Calculated properties

Formula	Symmetry	Case	Theory	Remark	Result
the reaction cyclo[C(CH2CH3)(SiCl2)CHCHCHCH]* → cyclo[C(CH2CH3)(SiCl)CHCHCHCH]* + Cl* on Co/Si-terminated CoSi2(110)	-	-	harmonic transition-state theory on optB88-vdW//rev-vdW-DF2	the same calculation in rev-vdW-DF2 missed its lab check on barriers	log₁₀ of the forward rate constant k$_{f}$ (s⁻¹) at 200 °C 12.2; log₁₀ of the forward rate constant k$_{f}$ (s⁻¹) at 300 °C 12.3; log₁₀ of the forward rate constant k$_{f}$ (s⁻¹) at 400 °C 12.4; common logarithm of the rate constant of the back reaction in s⁻¹ per site, at 300 °C and unit coverages 10.0
rutile titanium(IV) oxide	P4$_{2}$/mnm	Mo-on-Ti substitution (MoTi), charge +1, spin 1/2, about Cs symmetry, nucleus: O with 1 Mo at 1.79 Å and 2 Ti at 2.15 Å, 1.79 Å from the atom with the most spin	HSE06 hybrid DFT	its structure isn't quite that of the measured centre	¹⁷O HFC principal value A$_{ii}$ (lowest in magnitude) 0.74 MHz; principal component of A(¹⁷O) with the second-largest magnitude 4.94 MHz; ¹⁷O HFC principal value A$_{ii}$ (greatest in magnitude) 10.2 MHz; A$_{iso}$^core(¹⁷O) -5.23 MHz
reaction Mo(PhEt)2* → Mo(PhEt)* + PhEt* on Mo(110) precovered with 9.1 H per nm²	-	1.75 nm² cell, PhEt: ethylbenzene	harmonic transition-state theory on rev-vdW-DF2	this method missed its lab check on clean surfaces' barriers; the path may rise further; only an estimate, as no saddle converged; may be too fast, as any rise to the separated fragments isn't counted	log₁₀ of the forward rate constant k$_{f}$ (s⁻¹) at 200 °C -0.4; log₁₀ of the forward rate constant k$_{f}$ (s⁻¹) at 300 °C 1.9
alpha-quartz silicon(IV) oxide	P3$_{2}$21	B-Al pair (BSi–AlSi), in its lowest form at each charge	DD-r2SCAN	the pair may not be bound; not checked against measurements	(-/2-) thermodynamic transition level above the valence band edge 5.52 eV; shift per unit pressure of the (-1/-2) defect level measured from the valence band edge, E$_{T}$ − E$_{V}$ -24 meV/GPa; pressure coefficient of E$_{C}$ − ε(-1/-2) 153 meV/GPa
Ti-O bond breaking by acid hydrolysis (H$_{3}$O⁺, aqueous) in the Ti(OH)$_{2}$F-OTi(OH)$_{3}$ cluster model of TiO$_{2}$	-	3 further explicit waters, etchant at 1 mol/L, hydrolysis	ωB97M-V/SMD//B3LYP-D4	this method missed its lab check; includes the metal's uptake of water; the metal may hold too few waters; forms with a further bridge, which can be much lower, were left out	electronic energy of the reactant complex relative to the isolated reactants -114.9 kJ/mol; ZPE-uncorrected electronic energy of the Ti–O scission saddle point relative to the separated-reactant limit -69.7 kJ/mol; electronic energy of the exit-channel complex relative to the separated-reactant asymptote -72.9 kJ/mol
CuAu-ordered GaAlAs$_{2}$	P-4m2	Nb-on-Ga substitution (NbGa), an ordered alloy, in the growth that favours it most, with chemical potentials relative to the elements of -1.35 eV for Nb and -0.67 eV for Ga	r2SCAN with HSE06 band edges	not converged with the cell's size; not checked against measurements	charge-state -1 formation energy (E$_{F}$ at the VB maximum) 4.39 eV
an O vacancy with added N near the interface of Al2O3 on GaN(0001)	-	1.1 Å into the amorphous Al2O3 from interface 2, the N face, (000-1), of GaN against Al2O3	r2SCAN meta-GGA	one site in one model; not checked against measurements	E$_{b}$(N) at constant q = +1 (vs. free N atom, E$_{b}$ > 0 means bound) 5.22 eV
free-standing (10-11) film of hexagonal La$_{2}$O$_{3}$, space group P-3m1, 6 cation layers thick	-	indexed on a 3.9 × 3.9 × 6.1 Å cell, 2×1 cell, with 3 H2O taken up on each face per 55 Å² cell	r2SCAN+rVV10	not checked against measurements	surface relaxation of the metal-layer spacing d_1,2 compared with the bulk crystal (first layer outermost, mean of both surfaces) 3.8 %; surface relaxation of the metal-layer spacing d_2,3 compared with the bulk crystal (first layer outermost, mean of both surfaces) -2.0 %; surface relaxation of the metal-layer spacing d_3,4 compared with the bulk crystal (first layer outermost, mean of both surfaces) 1.1 %
hydroxylated rutile SnO2(110), with 4.7 terminal OH and 4.7 bridging OH per nm²	-	reaction O-Sn(NMe2)3* + O3 → O-Sn(NMe2)2(NMeCH2-OOOH)* (oxidant's insertion; following O-H* + Sn(NMe2)4 → O-Sn(NMe2)3* + HNMe2; the grafted Sn is bonded to one O and one OH of the surface), 1.29 nm² cell	r2SCAN+rVV10	not checked against measurements; sensitive to the slab's thickness; the starting surface has a lower form	ΔE$_{rxn}$ from the separated reactants to the product -2.76 eV
product complex of the gas-phase ligand exchange Ir(acac)(cod) + BCl3 → Ir(cod)Cl + BCl2OC(CH3)(CHC(CH3)(O))	-	singlet; acac: acetylacetonate, cod: 1,5-cyclooctadiene	ωB97X-D3(BJ)	-	B-O bond distance (bond that forms during the reaction) 1.47 Å; B-O Mayer bond order (bond formed by the reaction) 1.96
polar orthorhombic (Pca21) Hf$_{0.5}$Zr$_{0.5}$O$_{2}$ with Y on 12.5% of the cation sites and compensating vacancies on 3.12% of the O sites	-	(001) film at +2% biaxial strain, one quasi-random Hf14Zr14Y4O62 cell, uniform polarization reversal with oxygen crossing the cation planes, through Pbcm	r2SCAN+rVV10	not checked against measurements	energy barrier for polarization reversal 172.9 meV per formula unit; energy of the polarization-reversed state with respect to the starting state, for a fixed dopant arrangement 22.0 meV per formula unit; P$_{s}$ = ΔP/2 along the c axis 70.3 μC cm⁻²
trimolybdenum silicide	Pm-3n	Pt impurity, rich limits set by the pure elements or spontaneous vacancies, ignoring other compounds	PBEsol on r2SCAN geometries	the same calculation in r2SCAN missed its lab check; this route is in doubt	equilibrium activation energy for diffusion by the Mo vacancy mechanism, relative to its most stable site (Mo-rich limit) 5.90 eV; Q (V_Mo mechanism, equilibrium, Si-rich, from the most stable site) 3.61 eV
single Cs atom on freestanding h-BN monolayer with a 21.8° tilt grain boundary of pentagon-heptagon (5-7) pairs containing N-N bonds	-	where it lands from above	r2SCAN+rVV10	-	net Bader charge of Cs 0.22 e; site-projected moment of Cs (Hirshfeld scheme) 0.69 μ_B; total spin moment M$_{tot}$ 1 μ_B; minimum Cs–N distance 3.41 Å; minimum Cs–B distance 3.65 Å
a-In-Ga-O (cation ratio In:Ga = 1:1)	-	O atom (bonded to 3 Ga at 1.88 to 1.93 Å), defect-free, quenched sample 7	r2SCAN meta-GGA	such values missed their lab check; a learned potential made the glass	¹⁷O NMR quadrupolar coupling parameter C_Q 5.06 MHz; asymmetry parameter η of the electric field gradient tensor 0.35
carbon	Fd-3m	W substituting for C at the 30° Shockley partial, Burgers vector 1/6⟨112⟩, line along ⟨110⟩, glide plane (111), core structure: glide set, with its core atoms paired along the line, one defect per 10.1 Å of line	HSE06 on r2SCAN geometries	the same calculation in r2SCAN missed its lab check in Si	E$_{b}$ to the dislocation (E$_{b}$ > 0 attractive), E$_{F}$ − E$_{VBM}$ = 0.07 eV 4.25 eV; E$_{b}$ to the dislocation (E$_{b}$ > 0 attractive), E$_{F}$ − E$_{VBM}$ = 5.13 eV 8.74 eV
silicon oxycarbide (amorphous, 9 at% C, 0 at% H, model formula Si$_{42}$C$_{10}$O$_{64}$)	-	reaction Si-O + HBr → Si-Br + H-O of one molecule with one Si-O bond, at one 1.68 Å bond picked for a low transition state, with the attacked Si bonded to 3 O and 1 C, and the leaving O to 2 Si at an angle of 125° to the bond	PBE0-D3(BJ) on r2SCAN+rVV10 geometries	the same calculation in r2SCAN+rVV10 missed its lab check on reaction energies; the glass is a bond-switching model	reaction energy ΔE referenced to the isolated molecule and the bare glass, negative if favorable -1.12 eV
a-Ga-Zn-O (cation ratio Ga:Zn = 2:1)	-	Ga atom (bonded to 4 O at 1.81 to 1.89 Å), defect-free, quenched sample 7	r2SCAN meta-GGA	such values missed their lab check; a learned potential made the glass	C_Q(⁷¹Ga) 23.0 MHz; asymmetry parameter η of the electric field gradient tensor 0.79
monoclinic HfO2	P21/c	Ba on Hf's site next to Ta on Hf's site, net spin 0 μB at charge -1 and 1 μB at charge -2	DD-r2SCAN	such values missed their lab check	vertical luminescence energy for conduction-band electron capture, initial defect charge -1 0.20 eV; vertical photoionization energy for electron emission from charge state -2 2.19 eV
WO$_{3}$ with an amorphous structure	-	one H2 molecule, at one cell's bottleneck, centred 3.17 Å from the nearest atom of the undisturbed glass, closest contact H to O 3.09 Å	rev-vdW-DF2 on r2SCAN+rVV10 geometries	not checked against measurements; a learned potential made the glass; its cells are open ones, with large voids; a lower path may be missing; the top is approximate, as no saddle converged	permeation barrier (highest point on the lowest-barrier path through the glass, relative to the free gas) -0.06 eV; diffusion activation energy E$_{D}$ (maximum along the most favourable pathway through the glass, measured from the most stable site) 0.04 eV
clean β-Ga$_{2}$O$_{3}$(010) surface	-	C atom (in C4H10Al; bonded to 2 H, C and Al) of reacted AlEt3 (split into C4H10Al (on Ga and O) and C2H5 (on Ga)), coverage 0.73 per nm²	r2SCAN ΔSCF on r2SCAN+rVV10 geometries	not checked against measurements; the surface is metastable, as it has a lower form; other products may be lower	C 1s CLS (ref. C bonded to 2 H, C and Al in AlEt3 gas) 0.07 eV; initial-state C 1s binding-energy shift with respect to C bonded to 2 H, C and Al in the gas-phase AlEt3 molecule 0.99 eV; final-state effect on the C 1s core-level binding-energy shift relative to C bonded to 2 H, C and Al in gas-phase Al(C2H5)3 -0.92 eV
a bilayer of PtSSe (Se-Pt-S from the bottom) on ZrS2 in AbC CbA stacking	-	sites lettered from the bottom, anions in capitals, strained to a common lattice	HSE06-D3(BJ) on r2SCAN+rVV10 geometries	not checked against measurements; sensitive to the layer spacing, which this method didn't relax	relative energy ΔE (reference: AbC AcB stacking) 126.23 meV per unit cell
periclase (magnesium monoxide)	-	vanadium-on-Mg substitution, charge +2, spin 1/2, about D4h symmetry, nucleus: V with 6 O at 1.90 to 1.99 Å, part of the defect and with the most spin	PBEsol on HSE06 geometries	transition-metal guests' couplings missed their lab check; the orbital term is left out, and may be large	Fermi contact contribution to the ⁵¹V hyperfine coupling -116 MHz; dipolar ⁵¹V hyperfine coupling T (A∥ = a$_{iso}$ + 2T) -102 MHz
AlHI adsorbate on Ni$_{2}$Al$_{3}$(10-11), Al-terminated	-	-	rev-vdW-DF2	-	nearest-neighbour distance from adsorbate Al to surface Al 2.69 Å; shortest H–Al bond length between adsorbate and surface 1.73 Å; aluminum–hydrogen bond length in the adsorbate 1.75 Å; aluminum–iodine bond length in the adsorbate 2.53 Å
HfZrO4	Pc	La on Zr's site next to Y on Hf's site, polar orthorhombic phase, Hf and Zr in alternate (001) planes, charge -1, spin 1/2, about C1 symmetry, nucleus: Zr with 7 O at 2.03 to 2.31 Å, 2.13 Å from the atom with the most spin	r2SCAN on HSE06 geometries	this charge is never the stable one; the sign means little, as η is near 1	quadrupole interaction constant eQV_zz/h for zirconium-91 33.3 MHz